First-principles data

| Formula | Symmetry | System | Functional | Result |
|---|---|---|---|---|
| Ba2LiScO4 | P4/mmm | -1% biaxial strain in the (001) plane | rigid-ion Morse (force field) | cell volume per atom 17.9 Å3/atom |
| trigonal ordered Ga₀.₅Al₀.₅As | P3m1, trigonal | (0001)-plane biaxial strain: +2% | PBEsol | a 4.091 angstrom; lattice constant c 6.543 angstrom; calculated density 4.317 g/cm3; mean distance to the closest neighbouring atom 2.477 angstrom; shortest Ga–neighbor distance in the first coordination shell 2.478 angstrom; d_max from Ga to its first coordination shell 2.497 angstrom |